First-principles data

| crystal | space group | system | measured | method | effective mass of electrons [m_0] |
|---|---|---|---|---|---|
| CsBiS<sub>2</sub> | No. 160 | - | - | DFT (r2SCAN) | 0.26 |
| ordered CsBa<sub>0.5</sub>Sr<sub>0.5</sub>Sb | No. 49 | superlattice period 1 + 1 | - | mBEEF | 0.31 |
| CdZn<sub>5</sub>Se<sub>3</sub>S<sub>3</sub> | No. 146 | superlattice period 1 + 1 | - | DFT-LDA | 0.11 |
| YScTa<sub>2</sub>Ir<sub>4</sub>Sb<sub>4</sub> | No. 4 | superlattice period 2 + 2 | - | DFT (PBEsol) | 0.63 |
| CuInTe<sub>2</sub> | No. 31 | - | CuInTe2 (I-42d): electron mass = 0.16 m_e (density-of-states, from fit to transport data, fit to electrical data) | hybrid DFT (HSE06) | 0.07 |
| ordered K<sub>0.5</sub>Na<sub>0.5</sub>InAs | No. 8 | superlattice period 1 + 1 | - | MS0 | 0.15 |
| SnZnTeSe | No. 156 | - | - | r²SCAN+rVV10 | 0.43 |
| ZnSiSbAs | No. 5 | superlattice period 3 + 3 | - | DFT (PBEsol) | 0.06 |